Simulation summary

Compound; Space group; System; Functional; Remark; Result
orthorhombic magnesium sesquicarbide; Pnnm, orthorhombic; -; HSE06+BSE; -; median energy of the optical transitions 6.134 eV
Hg3PbS2Se2; Cmm2; -; TM; -; median energy of the optical transitions 3.368 eV
orthorhombic Au2CdGeS4; Pmn21, orthorhombic; in the unit cell of Ag2CdGeS4; PBEsol; -; median energy of the optical transitions 4.298 eV
alpha-CO; P213; -3.6% uniaxial strain along [001]; GAM; -; median energy of the optical transitions 10.31 eV
monoclinic CuNbO3; P21/c, monoclinic; +1.6% (100) biaxial strain, out-of-plane dimension fixed; r2SCAN; -; "median energy of the optical transitions 3.406 eV; energy relative to the unstrained cell 6.066 meV/atom; mean in-plane stress, positive in tension 5.762 GPa"
cubic BeHg3S4; P-43m, cubic; under 2 GPa pressure; HSE06+BSE; -; median energy of the optical transitions 4.680 eV
tetragonal zinc telluride; P42/mnm, tetragonal; [110], [001] shear strain component = +4.5%; PBEsol; -; "median energy of the optical transitions 4.212 eV; energy relative to the unstrained cell 3.407 meV/atom; shear stress 0.830 GPa"
orthorhombic Sr4Hf4O11; Amm2, orthorhombic; in the unit cell of Sr4Ti4O11; PBEsol; -; median energy of the optical transitions 7.122 eV
Ca3Al3Sn2VO14; P321; -; r2SCAN; -; median energy of the optical transitions 7.610 eV
chalcopyrite silver aluminum selenide; -; +1% [001] uniaxial strain; MS0; -; "median energy of the optical transitions 5.866 eV; energy relative to the unstrained cell 0.237 meV/atom; uniaxial stress, positive in tension 0.348 GPa"
4H-germanium; P63/mmc, hexagonal; -; MVS; -; median energy of the optical transitions 4.228 eV
tetragonal Na2LiPSe4; I-4, tetragonal; -; HSE06+BSE; -; median energy of the optical transitions 5.601 eV
tetragonal sodium hydrosulfide; P4/nmm, tetragonal; -; HSE06+BSE; -; median energy of the optical transitions 6.354 eV
tetragonal magnesium telluride; P42/mnm, tetragonal; +1% [100] uniaxial strain; WC; -; "median energy of the optical transitions 4.942 eV; energy relative to the unstrained cell -0.154 meV/atom; uniaxial stress, positive in tension 0.016 GPa"
SrTa2O6; P4/mmm; -; PBEsol; -; median energy of the optical transitions 6.255 eV
monoclinic Li2CuSbS4; Pc, monoclinic; -; Hartree-Fock; -; median energy of the optical transitions 14.21 eV
tetragonal NaGaTe2; P-4m2, tetragonal; -; HSE06+BSE; -; median energy of the optical transitions 4.049 eV
SnSi5N8; Pm; -; G0W0+BSE; -; median energy of the optical transitions 9.368 eV
monoclinic K2SnSeTe; P21/m, monoclinic; -; mTASK; -; median energy of the optical transitions 4.271 eV
trigonal TlAlW2O8; P-3m1, trigonal; -; r2SCAN; -; median energy of the optical transitions 8.104 eV
tetragonal ordered AlSb0.5P0.5; I-42d, tetragonal; under 0.5 GPa pressure; r2SCAN; -; median energy of the optical transitions 4.506 eV
Sr2Bi2O7; C2/m; -; r2SCAN; -; median energy of the optical transitions 6.088 eV
rhombohedral CsICl6; R-3, rhombohedral; -4.5% equibiaxial strain in (0001); r2SCAN; -; "median energy of the optical transitions 4.928 eV; mean in-plane stress, positive in tension -1.596 GPa"
CdTiO3; Pnma; -; PBEsol; -; median energy of the optical transitions 4.672 eV
Ga4AlP5; I-4m2; at 6 GPa; r2SCAN; -; median energy of the optical transitions 5.184 eV
CaNiF6; R-3; +2.4% biaxial strain in the (11-20) plane; PBEsol; -; "median energy of the optical transitions 4.833 eV; energy relative to the unstrained cell 1.647 meV/atom; mean in-plane stress, positive in tension 1.324 GPa"
hexagonal delafossite YCuO2; -; -4.5% equibiaxial strain in (0001); MN15-L; -; median energy of the optical transitions 6.845 eV
tetragonal CuGa4AlTe8; P-42m, tetragonal; +1.5% [001] uniaxial strain; Hartree-Fock; -; median energy of the optical transitions 10.16 eV
monoclinic cadmium metaniobate; C2/m, monoclinic; -1.2% equibiaxial strain in (001); PBEsol; -; "median energy of the optical transitions 7.196 eV; energy relative to the unstrained cell 2.783 meV/atom; mean in-plane stress, positive in tension -2.690 GPa"
Ni2In-type SrF2; P63/mmc; at 6 GPa; HSE06+BSE; -; median energy of the optical transitions 12.53 eV
tetragonal YbZnSbF; P4/nmm, tetragonal; -; PBEsol; 4f levels left out; median energy of the optical transitions 3.695 eV
4H-zinc sulfide; -; +1% (11-20) biaxial strain, out-of-plane dimension fixed; v2-sregTM; -; median energy of the optical transitions 6.273 eV